compound & experimental value & method & bulk elastic modulus [GPa] \\
\hline
rock-salt HfC & bulk modulus 241 GPa (298 K) & GGA-PBE & 239 \\